{"formula": "ordered Hf0.5Zr0.5Ta0.5Nb0.5Sn", "sg": "Ama2, no. 40", "xc": "PET-OMAD-S (machine-learned potential)", "V/N [A^3/atom]": 20.6}
{"formula": "PbSnZnTe3", "sg": "I4mm, no. 107", "xc": "SevenNet-0 (machine-learned potential)", "V/N [A^3/atom]": 31.6}